Ag5La (P6/mmm, no. 191), platinum substitutional on silver (6-fold site), 1/30 substitution | TM (remark: doubtful: it includes the strain energy of another functional's geometry) | substitution energy E_sub: -1.0 eV
Ga2Sc4Ge3O15 (Cc, no. 9) | r²SCAN | Debye temperature from elastic wave velocities: 563.0 K
Mn6Co5Ge (Cmmm), (010) surface, 12.1 Å film | r²SCAN | density of states within about 0.2 eV of the Fermi energy: 0.470 states/eV per atom | degree of spin polarisation around E_F: -6.50 % | largest on-site spin moment: 3.770 μ_B
Nb3AlC2N2 (P3m1), neutral N vacancy (next to 3 Al and 1 Nb), 32-atom cell | PBEsol | density of states within about 0.4 eV of the Fermi energy: 0.519 states/eV per atom
PdF5 (C2/c) | PBEsol+DMFT | max. long-lived d moment (PM state): 0.572 μ_B | max. instantaneous d moment: 1.328 μ_B
Mn3N2, (101) film, about 11 Å thick, with Cd for the outermost Mn | HSE03 (remark: doubtful: this k-mesh is coarse for a metal) | work function φ: 3.9 eV
PbZnS2 (P3m1), P substituting for S (site 4 of 4), 1 in 16 | PBEsol+D3 (remark: doubtful) | net spin magnetic moment per cell: 0.138 μ_B | largest on-site spin moment: 0.018 μ_B
Sn3AuCa3Ge2 (P31m, no. 157), neutral germanium vacancy, 27 atoms per supercell | HSE06 | density of states within about 0.4 eV of the Fermi energy: 0.314 states/eV per atom